H_Rh in RhAl(110) (Al/Rh-terminated, site depth 2.3 Å), vacancy formation included, H at the side of the vacancy
functional: BEEF-vdW on rescaled rev-vdW-DF2 geometries
remark: the same calculation in rev-vdW-DF2 missed its lab check on pure metals
E_sub(H_Rh), references ½ H2 gas and solid Rh: 2.64 eV
E_segr from a like site at 4.3 Å depth to this site (negative if exothermic): -0.37 eV

bare Ag(111) following bromine adsorption, 1.2 × 10¹⁴ cm⁻² Br added, surface area of 0.86 nm² per cell
functional: rev-vdW-DF2//r2SCAN+rVV10
remark: r2SCAN+rVV10 missed its lab check on level shifts
work function (WF): 5.02 eV
work function change upon surface modification: 0.28 eV

hexagonal tungsten carbide (WC) [P-6m2], structure type WC, shear plane (10-10), shear direction [0001], other σij = 0
functional: r²SCAN
ΔV/V0 at shear strain γ = 15.1%: 2.0 %
ΔV/V0 at shear strain γ = 17.5%: 2.7 %

germanium (Ge), Mn_i defect, at the measured lattice, charge +1, spin 2, about C3v symmetry, nucleus: Ge with 4 Ge at 2.44 to 2.45 Å, 6.32 Å from the atom with the most spin, mean of 6 alike
functional: DD-PBE0 on HSE06 geometries
N↑ − N↓ in the atom's Voronoi cell: -0.002 electrons